r2SCAN+rVV10 gives a Ru atom (bonded to 3 Ta of the surface) of reacted RuO4 (split into Ru (on Ta) and 4 × O (on Ta)) on bare θ-TaN(0001), ending in Ta (surface coverage 1.12 nm⁻²) (remark: the surface is metastable, as it has a lower form; other products may be lower) a shortest bond length Ru-Ta (to the surface) of 2.48 Å, a longest bond length Ru-Ta (to the surface) of 2.49 Å and a height above the adsorbate-free surface's top heavy atom of 1.8 Å.